{"compound": "AlCdSiN₃", "space_group": "P2₁", "system": "under biaxial strain of +1.5% in the (100) plane", "method": "hybrid DFT (HSE06)", "longest distance from Al to its first shell of neighbours [Å]": 1.934, "strain normal to the (100) plane [%]": -0.999}
{"compound": "AlInHg₂I₄", "space_group": "P1", "system": "under biaxial strain of +1.5% in the (001) plane", "method": "DFT (PBEsol)", "longest distance from Al to its first shell of neighbours [Å]": 2.587, "strain normal to the (001) plane [%]": -0.680}
{"compound": "GaAlCu₄S₆", "space_group": "Cm", "system": "under biaxial strain of +2.4% in the (001) plane", "method": "DFT (r2SCAN)", "longest distance from Al to its first shell of neighbours [Å]": 2.306, "strain normal to the (001) plane [%]": -1.718}
{"compound": "AlGa₂InSb₂As₂", "space_group": "Cm", "system": "uniaxial strain ∥ [001]: -3%", "method": "hybrid DFT (HSE06)", "longest distance from Al to its first shell of neighbours [Å]": 2.653, "mean transverse strain [%]": 0.769}
{"compound": "AlGaNbTi", "space_group": "Pmmm", "system": "under biaxial strain of +1% in the (100) plane", "method": "DFT (r2SCAN)", "longest distance from Al to its first shell of neighbours [Å]": 2.890, "strain normal to the (100) plane [%]": -1.528}
{"compound": "Al2B3As3Sb2", "space_group": "Imm2", "system": "at 4 GPa", "method": "DFT (r2SCAN)", "longest distance from Al to its first shell of neighbours [Å]": 2.547, "change in volume [%]": -4.032}
{"compound": "Sb3AlNAs3", "space_group": "Cm", "system": "-1.5% biaxial strain in the (001) plane", "method": "DFT (PBEsol)", "longest distance from Al to its first shell of neighbours [Å]": 1.856, "strain normal to the (001) plane [%]": 1.472}
{"compound": "AlLaTe₂", "space_group": "Pm", "system": "uniaxial strain ∥ [001]: -3.6%", "method": "hybrid DFT (HSE06)", "longest distance from Al to its first shell of neighbours [Å]": 2.833, "mean transverse strain [%]": 0.973}